First-principles data

Li2Si3O7 (Pbcm) | r2SCAN | calculated band gap 6.01 eV
ScAg5 (P-62m) | r2SCAN | compression modulus 99 GPa
ZnBe$_{2}$S$_{3}$ (#43) | TASK | calculated band gap 4.36 eV
La$_{3}$BiTe$_{2}$ (#164), (01-13)-oriented surface | r2SCAN | surface energy σ 0.63 J/m2
rocksalt tin arsenide (#225) | r²SCAN, intrinsic part, bands filled at 300 K | σ$_{SH}$ (r2SCAN, spin ∥ spin current) 0 ħ/e S/cm | σ$_{SH}$ (r2SCAN) 107 ħ/e S/cm
Zr$_{3}$Al$_{3}$C$_{5}$ (#194) | r2SCAN | volume 12.2 A^3/atom
Sr$_{2}$Mn$_{2}$O$_{5}$ (#55), gap: G0W0, wavelength: 365, period: 100, width: 30, height: 150 | Meep, on r²SCAN+U with the gap of VASP's G₀W₀@r²SCAN | wire-grid polarisation extinction ratio for 365 nm light 11.6 dB | TM transmittance of the wire-grid polarizer at 365 nm 77 %
In2AlN3 (Cmc21) | r²SCAN, quasi-harmonic to first order | r2SCAN-calculated average linear thermal expansivity at T = 300 K 3.8 10⁻⁶/K | linear thermal expansivity α averaged from 300 K to 1000 K using the r2SCAN meta-GGA 5.2 10⁻⁶/K | r2SCAN Grüneisen parameter γ at 300 K 0.81 | thermal pressure coefficient αK_T at 300 K calculated with r²SCAN 1.79 MPa/K